When the band of the O-H stretch of weakly hydrogen-bonded OH bonded to Hf and Si (one mode per cell) at the reacting site after the step Al-O-H* + HfCl4 → Al-O-HfCl3* + HCl (earlier: AlMe3 monomer binds at O-H and loses Me as CH4, then H2O replaces the grafted group's Me with OH, releasing CH4 (twice)) on α-cristobalite SiO₂(101) slab bearing 4.9 single silanols (≡Si-OH) per square nanometer of surface (1.6 nm² per periodic cell) is calculated with DFT-PBEsol (remark: such values missed their lab check in r2SCAN+rVV10; the product may have lower forms), the ω_harm is 3199 1/cm.